Calculated properties

Pt3Cd (Pm-3m) / r²SCAN / lowest zone-center optical phonon frequency (negative if imaginary): 110.9 cm-1
Ca4MgAg (P4/mmm) / r²SCAN / lattice constant a: 3.780 Å / cell length c: 13.85 Å / mass density: 2.455 g/cm3 / mean nearest-neighbor separation: 3.326 Å